r2SCAN+D3(BJ) predicts that InB7P6As2 in P3m1 (-0.8% biaxial strain in the (0001) plane) has a V/N of 13.3 Å^3/atom.